Compound	Space group	Case	Functional	Remark	Result
surface-hydroxylated (0001) α-Al₂O₃ (areal density of bridging OH = 15.3 nm⁻²)	-	V atom (in Cl2OV; bonded to O and 2 Cl, and to 3 O of the surface) of the adsorbed product of the step O-H* + VOCl3 → O-VOCl2* + HCl, surface coverage 0.73 nm⁻²	HSE06 ΔSCF on r²SCAN+rVV10 geometries	not checked against measurements; the product may have lower forms; less sure, as electrons probably drifted into a level that the hole pulls down; less sure for a transition metal in a compound	V 2p3/2 BE relative to that of V coordinated to O and 3 Cl in VOCl₃ vapor -3.11 eV
Zn diffusion along the coincident-site Cu(111)/SiO₂(0001) heterointerface (O-terminated α-quartz SiO₂)	-	4:1 coincidence cell, rotation angle 0°, SiO₂ strained by 2.8% and 2.8%	r²SCAN	this method missed its lab check; an idealized interface	energy of substitutional Zn relative to the lowest-energy Zn configuration there 0.00 eV; excess energy of the Zn_Cu–V_Cu defect complex over the most favorable Zn state there 0.05 eV; relative energy of the Zn interstitial or interstitialcy, referenced to the most stable Zn state there 0.33 eV
the transition state for diffusion of H into the Ru(10-11) surface	-	the most weakly bound atom of an adsorbed layer of 15.1 H atoms/nm² (10 per cell), with the others left on the surface, between its most stable site on the surface and that up to 2.15 Å deep	rev-vdW-DF2	the saddle leads to a state with another adatom moved	height of the hydrogen atom over the uppermost atoms of the pristine surface -0.11 Å; d_min(H–Ru) 1.64 Å; distance d(H–H) to the nearest H 2.07 Å; distance between H and its nearest H neighbour in the adsorbed layer 2.07 Å; AIM atomic charge q_H -0.23 e
unsupported (101) nanosheet comprising 5 cationic layers of t-Hf₀.₅Zr₀.₅O₂ (P42/nmc)	-	indices based on a 3.6 × 3.6 × 5.2 Å unit cell, layered Hf/Zr ordering, 3 adsorbed HCl per face, 45 Å² surface cell	LDA on r²SCAN+rVV10 geometries	not checked against measurements; it may have no barrier to the lower form; only metastable	energy with respect to the bulk monoclinic (P21/c) phase and isolated HCl at 0 K 4.8 meV per cation
atomic Cl adsorbed on Rh(100)	-	-	RPBE//rev-vdW-DF2	the same calculation in rev-vdW-DF2 missed its lab check on binding energies	G_ads (harmonic), 10 Pa, 200 °C -2.16 eV; G_ads (harmonic), 10 Pa, 300 °C -1.96 eV; G_ads (harmonic), 10 Pa, 400 °C -1.75 eV
β-Si₃N₄(0001) (6.0 OH/nm², 6.0 NH/nm²)	-	surface O atom (bonded to H and Si, and to Ga of the adsorbate; donating an H bond to N; level with the adsorbate-free surface's top heavy atom) beside intact adsorbed GaEt3, surface coverage 0.67 nm⁻²	r²SCAN+rVV10	the surface is metastable, as it has a lower form	bond length d(O-H) 0.99 Å; bond length d(O-Si) 1.65 Å; r(O_surf–Ga_ads) 2.28 Å; H···acceptor distance of the hydrogen bond donated to N 1.82 Å
Si/Mo(100) (single adatom)	-	-	PBEsol	the same calculation in r2SCAN+rVV10 missed its lab check on barriers	adatom migration barrier for hopping in the most favourable direction 1.568 eV; ΔE_hop, second easiest direction 2.098 eV; E_exch, barrier for swapping with a top-layer atom 1.895 eV
gaseous HNiPr2	-	name: diisopropylamine	binary-encounter-Bethe (BEB) theory on G0W0 levels//ωB97X-D3(BJ)	not checked against measurements	electron impact energy at maximum σ_ion 74 eV
Co	P6₃/mmc, no. 194	[0001] step on the (101̄0) surface, vicinal surface: (41̄3̄0), unreconstructed, step height: one layer, terrace width: 8.6 Å, terrace termination: short d12, edge termination: lowest PBEsol energy, min. CN: 7 (Co), site average: Co atoms with CN 8, r_cut = 2.92 Å	PBEsol	-	outward displacement from the bulk position normal to the vicinal surface -0.06 Å; average change from bulk in the lengths of bonds to neighboring atoms -1.1 %; occupied d-band center relative to the Fermi level -2.08 eV; local magnetic moment 1.79 μ_B
O-substituted cubic BN (F-43m) ([O] = 1.3×10²¹ cm⁻³, 1.56% of N sites)	-	periodically doped with neutral impurities, r2SCAN cell parameters from before doping, excluding SOC	r²SCAN	not checked against measurements	M_rms·V_cell for dopant scattering of electrons (q = 1.74 Å⁻¹, states 0.00 eV from Ec) 110 eV Å³
amorphous oxide of Ga and Zn in the atomic ratio 1:2	-	Zn atom (bonded to 3 O; to 4 O without the defect; 2.31 Å from the defect) at an O vacancy holding two H (charge +2; as one H on metal and a hydroxyl; the missing O was bonded to 1 Ga and 3 Zn; nearest metals Ga at 1.7 Å, Zn at 2.1 Å, Zn at 2.3 Å, Zn at 2.9 Å and Ga at 3.4 Å)	r²SCAN	not checked against measurements; a learned potential made the glass; without the cell's charged background, about 0.2 eV higher per unit of positive charge; with the core hole its sign may differ	initial-state contribution to the Zn 1s binding energy shift from the average over Zn atoms in the defect-free film 1.30 eV; initial-state Zn 1s core-level shift (CLS) from the same atom's binding energy in the pristine structure 1.01 eV
gaseous InMe2(iPr-amd)	-	name: (N,N'-diisopropylacetamidinato)dimethylindium	ωB97X-D3(BJ)	-	E_ZPE 8.617 eV
first transition state in the wet etching of SiO₂ by F⁻(aq), modeled as Si-O bond breaking in the Si(OH)₂F-OSiH₃ cluster	-	1 further explicit water, etchant at 1 mol/L, associative path; at this point: Si-F forms	ωB97M-V/SMD//B3LYP-D4	-	WBI of the Si–O bond to the leaving group 0.71; net atomic charge of the silicon centre from intrinsic atomic orbitals 1.97 e; IAO-derived partial atomic charge on the O being displaced -1.02 e; bond order (Wiberg) of the nascent Si–F bond 0.15
rearranged form of amorphous SiO2 with F	-	one impact of a neutral 25 eV Ar atom, incident along the normal, aimed at a point 0.1 Å from the highest atom, which is F, on a line that passes 0.10 Å from F 0.8 Å above the top and 1.02 Å from Si 0.4 Å below the top, slab at 0 K, at the moment of the greatest force on the projectile	r²SCAN molecular dynamics	the slab is thin for this impact; one trajectory, not a mean; a learned potential made the glass	depth of the impinging particle referenced to the topmost atom of the host (positive downwards) -2.14 Å
GaP	-	Si replacing Ga next to N replacing P, charge 0, spin 1/2, about Cs symmetry, nucleus: P with 4 Ga at 2.36 to 2.38 Å, 6.13 Å from the atom with the most spin, mean of 2 alike	r²SCAN on HSE06 geometries	probably depends on the cell's size	net spin within the atom's Voronoi cell 0.015 electrons
Ta	Im3̄m, no. 229	substitutional Au (Ta site) at the 1/2⟨111⟩ dislocation of screw character, slip vector 1/2⟨111⟩, line sense along ⟨111⟩, one defect per 8.5 Å of dislocation length	r²SCAN on PBEsol geometries	this method missed its lab check; only the best place tried, as it's hardly bound or is repelled	binding energy to the dislocation (positive = attractive) -0.09 eV